{"formula": "ordered Ba₀.₅Sr₁.₅Zn₀.₅Cd₀.₅", "sg": "No. 38", "xc": "PBEsol", "K0 [GPa]": 19}
{"formula": "Y₂InP", "sg": "No. 166", "xc": "SevenNet-l3i5 (machine-learned potential)", "K0 [GPa]": 66}
{"formula": "HfZrGeN", "sg": "No. 187", "case": "at the lattice parameters of HfZrSnN", "xc": "LAK", "electronic DOS in a window of about ±0.2 eV centered on the Fermi energy [states/eV per atom]": 0.393}
{"formula": "strontium metavanadate", "sg": "No. 12", "xc": "PET-OMat-S (machine-learned potential)", "minimum optical phonon frequency ω_min at the Γ point (imaginary modes negative) [cm⁻¹]": 94.53}